{"compound": "wurtzite GaN", "space_group": "P63mc", "system": "interstitial Ir, charge 0, spin 1/2, about Cs symmetry, nucleus: Ga with 4 N at 1.91 to 2.06 Å and 1 Ir at 2.43 Å, 2.43 Å from the atom with the most spin, mean of 2 alike", "method": "DFT-HSE06", "remark": "the isotropic part lacks core polarization", "isotropic hyperfine parameter a(⁶⁹Ga) [MHz]": -102, "⁶⁹Ga anisotropic hyperfine parameter b (A∥ = a + 2b) [MHz]": 4.92}
{"compound": "beta-Ga2O3", "system": "beryllium on the gallium site, charge 0, spin 1/2, on the Ga site with 4 O at a mean 1.84 Å, about Cs symmetry, nucleus: Ga with 6 O at 1.92 to 2.09 Å, 2.09 Å from the atom with the most spin, mean of 2 alike", "method": "DD-PBE0 on HSE06 geometries", "remark": "the isotropic part lacks core polarization", "isotropic hyperfine parameter a(⁶⁹Ga) [MHz]": -50.5, "⁶⁹Ga anisotropic hyperfine parameter b (A∥ = a + 2b) [MHz]": -0.90}
{"compound": "zinc-blende GaAs", "space_group": "F-43m", "system": "zinc on the gallium site paired with silicon on the arsenic site, charge -1, spin 1/2, about C3v symmetry, nucleus: Ga with 4 As at 2.45 to 2.46 Å, 6.18 Å from the atom with the most spin, mean of 3 alike", "method": "DD-PBE0 on HSE06 geometries", "remark": "the isotropic part lacks core polarization", "isotropic hyperfine parameter a(⁶⁹Ga) [MHz]": 25.8, "⁶⁹Ga anisotropic hyperfine parameter b (A∥ = a + 2b) [MHz]": 5.20}
{"compound": "3C-GaP", "system": "gallium-site vacancy paired with oxygen on the phosphorus site, charge -1, spin 1/2, about C1 symmetry, nucleus: Ga with 4 P at 2.33 to 2.38 Å, 2.33 Å from the atom with the most spin", "method": "DFT-HSE06", "remark": "the isotropic part lacks core polarization", "isotropic hyperfine parameter a(⁶⁹Ga) [MHz]": -40.2, "⁶⁹Ga anisotropic hyperfine parameter b (A∥ = a + 2b) [MHz]": 2.10}